At the optB88-vdW level, intermetallic HfZrZn2Ga4 [I4/mmm] (remark: doubtful: it includes the strain energy of another functional's geometry) shows a ZrZnGa2–HfZnGa2 mixing energy (P4/mmm endmembers as reference) of 0.568 meV/atom.